DFT results

When an Au3SbBi2(100) slab in Cmcm, #63 (film thickness 20.4 Å) is calculated with AM05 (remark: doubtful: it includes the strain energy of another functional's geometry), the surface energy γ is 0.7 J m-2.
When the (010) surface of Sr2GeNAs in P21/m (3.9 Å film) is calculated with HSE06, the surface energy γ is 0.4 J m-2.
We ran vdW-DF-C09 on the (010) surface of HPbOI in Pnma (10.4 Å film) (remark: doubtful: it includes the strain energy of another functional's geometry) and found that its surface energy γ is 0.5 J m-2.
We ran PET-MAD-S 1.6 (machine-learned potential) on a ZnCd4SeTe4(010) slab in Cm, #8 (film thickness 8.9 Å) and found that its surface energy γ is 0.3 J m-2.
When a Ni3PtFe2Mn4(110) slab in P4mm, #99 (film thickness 6.0 Å) is calculated with PET-OMat-S (machine-learned potential), the surface energy γ is 2.0 J m-2.
When a HgCd4S4Se(100) slab in Imm2, #44 (film thickness 8.3 Å) is calculated with Stillinger-Weber (force field), the surface energy γ is 0.8 J m-2.
We ran HISS on a NbAlC2(11-20) slab in R-3m, #166 (film thickness 9.3 Å) (remark: doubtful: it includes the strain energy of another functional's geometry) and found that its surface energy γ is 3.0 J m-2.
When a GaCu2Ni3(100) slab in Cmmm, #65 (film thickness 3.7 Å) is calculated with HSEsol+SOC (remark: doubtful: it includes the strain energy of another functional's geometry), the surface energy γ is 2.0 J m-2.
We ran HSE06 on a (010)-oriented surface of calcium tungstate (CaWO4) in P2/c, #13 (film thickness 5.8 Å) and found that its surface energy γ is 0.3 J m-2.
We ran PET-OMAD-S (machine-learned potential) on an InAgAuCa(110) slab in F-43m, #216 (film thickness 7.3 Å) and found that its surface energy γ is 0.7 J m-2.
We ran PBEsol on the (001) surface of Nb4SbSe8 in F-43m (5.3 Å film) and found that its surface energy γ is 0.4 J m-2.
When a PtY2Te(11-20) slab in R-3m, #166 (film thickness 10.2 Å) is calculated with r2SCAN, the surface energy γ is 1.0 J m-2.
When an AlCo2Ta2(100) slab in P4/mbm, #127 (film thickness 13.6 Å) is calculated with LDA (remark: doubtful: it includes the strain energy of another functional's geometry), the surface energy γ is 3.0 J m-2.
We ran HSE06 on the (001) surface of Hf2RuAu6 in C2/m (18.5 Å film) (remark: doubtful: it includes the strain energy of another functional's geometry) and found that its surface energy γ is 1.5 J m-2.
When a NbYSi(001) slab in I4/mmm, #139 (film thickness 15.5 Å) is calculated with vdW-DF-C09 (remark: doubtful: it includes the strain energy of another functional's geometry), the surface energy γ is 1.2 J m-2.
We ran HISS on the (11-20) surface of Mo2C in R-3m (8.9 Å film) (remark: doubtful: it includes the strain energy of another functional's geometry) and found that its surface energy γ is 3.6 J m-2.